Within r2SCAN+rVV10, trimethylaluminium adsorbed on Cu₂O(100) with 5.6 bridging OH/nm² (model of native copper oxide) (A = 1.43 nm² per cell) is found to have a shortest aluminum–oxygen distance, from the molecule to the surface of 1.95 Å and a Q_Bader(adsorbate) of 0.02 e.
Within r2SCAN+rVV10, triethylaluminium adsorbed on a full inhibitor layer of (dimethylamino)trimethylsilane (bound by SiMe3(NMe2) + H* → SiC3H9* + C2H7N; 2.8 per nm²), less one molecule per cell, on amorphous SiO2 with 4.1 OH per nm² (1.45 nm² cell) (remark: one patch of a glass that a learned potential made; the slab has a lower form) is found to have a shortest aluminum–oxygen distance, from the molecule to the surface of 2.05 Å, a height of the precursor's Al relative to the undisturbed layer's topmost non-H atom of -0.2 Å and a Q_Bader(adsorbate) of 0.03 e.